Computed values

| crystal | symmetry | functional | result |
|---|---|---|---|
| MgCdZn₂O₄ | I4̄2m | GW (G₀W₀@r²SCAN) | computed minimum direct band gap 2.87 eV; VBM quasiparticle weight Z 0.75; quasiparticle renormalization factor Z at the CBM 0.81; computed Eg (with SOC) 2.87 eV; computed lowest direct energy gap with spin–orbit effects 2.87 eV |
| CaTi₄N₆ | Cmcm | r2SCAN meta-GGA | zz component of the Ca electric-field-gradient tensor in its principal axis system 2.44 ×10²¹ V/m²; ηQ(Ca) 0.92; Ca quadrupolar coupling magnitude 2.40 MHz; highest-frequency Ca NQR line 0.468 MHz |
| Rb₂Sc₂NpSe₆ | C2/m | r²SCAN+rVV10 | computed minimum direct band gap 1.45 eV; computed Eg (with SOC) 1.26 eV |
| CoPt₁₄Cu | Amm2 | r2SCAN meta-GGA | unsigned on-site spin magnetic moment (Co, w/ SOC) 2.33 μ_B |
| C₁₃H₁₀ClNO₂ | P1̄ | r²SCAN+rVV10 | Cl quadrupolar coupling magnitude 68.4 MHz; highest-frequency Cl NQR line 34.2 MHz |
| MoAlSi | P3₂12 | r2SCAN meta-GGA | E_f -0.41 eV per atom |
| Ba₃CaP₂Cl₂ | Cm | r²SCAN+rVV10 | E_f -1.96 eV per atom |
| Tl₄LaNp₃O₁₂ | Im3̄m | r2SCAN meta-GGA | electron DOS effective mass 4.6 m0; electron effective density of states (Nc) at room temperature 2.4e+20 cm⁻³; splitting between the lowest CB and the next like-spin CB 0.00 eV; hole effective mass mh* 9.7 m0; DOS effective mass m*_DOS (holes) 6.8 m0; NV (300 K) 4.4e+20 cm⁻³ |
| In2MoO6 | P42/mnm | r2SCAN meta-GGA | bulk modulus K 189 GPa |
| SrPd5Te2 | Immm | r2SCAN meta-GGA | reflectivity at 450 nm 36 %; reflectivity at 550 nm 42 %; reflectivity at 633 nm 43 %; reflectivity at 650 nm 44 % |
| C₁₈H₁₆N₂O | P1̄ | r²SCAN+rVV10 | E_f -0.03 eV per atom |
| LiTl₂CuSe₄ | I4̄ | r²SCAN+rVV10 | E_f -0.50 eV per atom |
| MnFe2P | I-4 | HSE06 hybrid DFT | computed band gap 0.00 eV |
| Cs₃Cu₂MnBr₈ | P3̄m1 | HSE06 hybrid DFT | computed band gap 0.00 eV |
| KNa₂Sb | Fm3̄m | r²SCAN+rVV10 | splitting of the top two valence bands 0.00 eV |
| Ca₄Pd₂Au₃ | P3̄m1 | r2SCAN meta-GGA | optical dielectric constant (real part, 633 nm) -10; imaginary part of the dielectric constant at a wavelength of 633 nm 11 |